CuCrTiO4 in C2/m by r²SCAN+U (remark: the magnetic order is undecided) -> total magnetic moment per atom 0.43 μB/atom
La4CuP4O in Cm by r²SCAN+rVV10 -> total magnetic moment per atom 0.00 μB/atom
CoIr7 in Fm-3m by r2SCAN meta-GGA (remark: the magnetic order is undecided) -> total magnetic moment per atom 0.42 μB/atom
Ni2TiO4 in Fd-3m by r²SCAN+U -> total magnetic moment per atom 0.57 μB/atom
LiNb2B6 in P6/mmm by r2SCAN meta-GGA -> total magnetic moment per atom 0.00 μB/atom
W5AuBi in P-4m2 by r2SCAN meta-GGA -> total magnetic moment per atom 0.00 μB/atom
InReS3 in P-31m by r²SCAN+rVV10 -> total magnetic moment per atom 0.23 μB/atom
TmYMn2C2 in P-4m2 by r2SCAN meta-GGA (remark: 4f moments left out) -> total magnetic moment per atom 0.00 μB/atom
Ag2TaSbO6 in Imma by r²SCAN+rVV10 -> total magnetic moment per atom 0.00 μB/atom
Li4O in Pmmn by r2SCAN meta-GGA (remark: the magnetic order is undecided) -> total magnetic moment per atom 0.01 μB/atom
La8MgCo6 in R-3 by r2SCAN meta-GGA -> total magnetic moment per atom 0.07 μB/atom
NbTeF2 in Immm by r²SCAN+rVV10 -> total magnetic moment per atom 0.00 μB/atom
MgW3O8 in P2/m by r²SCAN+U (remark: the magnetic order is undecided) -> total magnetic moment per atom 0.33 μB/atom
Mn3FeIr2 in Amm2 by r2SCAN meta-GGA (remark: the magnetic order is undecided) -> total magnetic moment per atom 0.11 μB/atom
LiAlTiSe4 in I-4 by HSEsol -> total magnetic moment per atom 0.00 μB/atom
CoCrF7 in P1 by r²SCAN+U+rVV10 -> total magnetic moment per atom 0.00 μB/atom
BiIr2O7 in Aea2 by r²SCAN+rVV10 (remark: the magnetic order is undecided) -> total magnetic moment per atom 0.03 μB/atom
Al2RuO5 in Pnnm by r2SCAN meta-GGA (remark: the magnetic order is undecided) -> total magnetic moment per atom 0.12 μB/atom
CaTiO3 in R-3 by r2SCAN meta-GGA -> total magnetic moment per atom 0.00 μB/atom
KCuHfS3 in Cmcm by r2SCAN meta-GGA -> total magnetic moment per atom 0.00 μB/atom
GaGeCO6 in P-1 by r²SCAN+rVV10 -> total magnetic moment per atom 0.00 μB/atom
Tl2TeO6 in P2_12_12_1 by r²SCAN+rVV10 -> total magnetic moment per atom 0.00 μB/atom
Ir(NO2)3 in R-3 by r2SCAN meta-GGA -> total magnetic moment per atom 0.00 μB/atom
LaNbSe4 in C2/c by r²SCAN+rVV10 -> total magnetic moment per atom 0.00 μB/atom
Sr2AlO3 in Immm by r2SCAN meta-GGA (remark: the magnetic order is undecided) -> total magnetic moment per atom 0.15 μB/atom
CoGaSe3 in R-3m by r²SCAN+rVV10 -> total magnetic moment per atom 0.00 μB/atom
Zr5Os2B8 in Immm by r2SCAN meta-GGA (remark: the magnetic order is undecided) -> total magnetic moment per atom 0.00 μB/atom
SrIn2ZrN4 in P-3m1 by r2SCAN meta-GGA -> total magnetic moment per atom 0.00 μB/atom
Sr4ScO5 in I4/m by r2SCAN meta-GGA (remark: the magnetic order is undecided) -> total magnetic moment per atom 0.08 μB/atom
In2Ge2S3 in Cm by r²SCAN+rVV10 -> total magnetic moment per atom 0.00 μB/atom
HTB-FeF3 in Cmcm by r²SCAN+U -> total magnetic moment per atom 0.00 μB/atom
NaNiVF7 in Imma by r²SCAN+U -> total magnetic moment per atom 0.10 μB/atom